First-principles data

When the (10-10) surface of strontium hexagallate (SrGa12O19) (#194) is calculated with DFT (r2SCAN), the surface energy is 1.73 J/m².